Computed values

According to r2SCAN, AlGa$_{2}$N$_{2}$P (Imm2, orthorhombic) has an electron effective mass of 0.18 m_e.
At the r2SCAN+rVV10 level, NbTaBaO$_{6}$ (Cm, monoclinic) shows an electron effective mass of 1.30 m_e.
At the r2SCAN level, Al5P4Sb (I-4) (remark: doubtful) shows an electron effective mass of 0.32 m_e.
At the TM level, TiMgO$_{3}$ (Cmcm, orthorhombic) shows an electron effective mass of 1.15 m_e.
According to PBEsol, Li$_{4}$NCl (R$\bar{3}$m, rhombohedral) (biaxially strained by -0.5% in the (0001) plane) has an electron effective mass of 0.42 m_e.
At the r2SCAN level, SnCaSr$_{2}$Te$_{2}$Se$_{2}$ (P2/m, monoclinic) (remark: doubtful) shows an electron effective mass of 0.31 m_e.
According to HSE12+SOC, ScIn$_{5}$N$_{6}$ (P31m, trigonal) has an electron effective mass of 0.19 m_e.
According to MGGAC, Li2ThSnSe4 (P2/m) has an electron effective mass of 0.80 m_e.
According to r2SCAN, ZrTl$_{2}$Cl$_{4}$Br$_{2}$ (C2/m, monoclinic) has an electron effective mass of 1.84 m_e.
According to r2SCAN, NaLaHf2O6 (R3) has an electron effective mass of 1.26 m_e.
According to PBEsol, Al2CO (I-42d) has an electron effective mass of 0.37 m_e.
At the HSE06 level, orthorhombic BaSrZnSb2 (Cmc21) shows an electron effective mass of 0.27 m_e.
According to PBEsol, AlGa$_{2}$In$_{2}$P$_{5}$ (Imm2, orthorhombic) has an electron effective mass of 0.12 m_e.
According to TM, TlRhTiMg (F$\bar{4}$3m, cubic) has an electron effective mass of 1.28 m_e.
At the PBEsol level, Cs$_{2}$H$_{6}$GeO$_{6}$ (R$\bar{3}$, rhombohedral) shows an electron effective mass of 0.40 m_e.
According to r2SCAN, Al6WO12 (R-3) (remark: doubtful) has an electron effective mass of 6.51 m_e.
According to optB88-vdW, InTl$_{2}$CsCl$_{6}$ (R3, rhombohedral) has an electron effective mass of 1.66 m_e.
According to r2SCAN, Hf$_{3}$SeS$_{5}$ (R3, rhombohedral) has an electron effective mass of 0.60 m_e.
According to PBEsol, Ca$_{2}$LiNSe (P4/mmm, tetragonal) has an electron effective mass of 0.31 m_e.
At the SOGGA level, NbTaCs$_{2}$O$_{6}$ (Amm2, orthorhombic) shows an electron effective mass of 0.83 m_e.
According to LDA, CdZnLa$_{2}$Cs$_{2}$Te$_{6}$ (Amm2, orthorhombic) has an electron effective mass of 0.28 m_e.
At the r2SCAN level, AlGa$_{6}$Sb$_{7}$ (I$\bar{4}$m2, tetragonal) shows an electron effective mass of 0.03 m_e.
According to r2SCAN+rVV10+SOC, Bi$_{2}$PbS$_{4}$ (R$\bar{3}$m, rhombohedral) has an electron effective mass of 0.20 m_e.
According to rSCAN, Ga$_{2}$CuAsS$_{2}$ (I$\bar{4}$m2, tetragonal) has an electron effective mass of 0.10 m_e.
At the PBEsol level, MgPb3S4 (P3m1) shows an electron effective mass of 0.50 m_e.
At the LDA level, InAlAc$_{2}$Te$_{4}$ (Pm, monoclinic) shows an electron effective mass of 0.30 m_e.
At the r2SCAN level, SnCaSSe (Pmm2, orthorhombic) (remark: doubtful: the gap is so narrow that the bands may be inverted) shows an electron effective mass of 0.20 m_e.
At the r2SCAN level, In3TaS4 (I-43m) (remark: doubtful) shows an electron effective mass of 0.88 m_e.
According to MVS, MgCdBaTe$_{3}$ (Cmcm, orthorhombic) has an electron effective mass of 0.44 m_e.
According to PBEsol, InLuFr$_{2}$I$_{6}$ (Fm$\bar{3}$m, cubic) has an electron effective mass of 0.32 m_e.
At the HSE12 level, SnBa$_{2}$O$_{4}$ (Pbam, orthorhombic) shows an electron effective mass of 0.40 m_e.
At the PBEsol level, SbAsO$_{4}$ (I4$_{1}$/a, tetragonal) shows an electron effective mass of 0.57 m_e.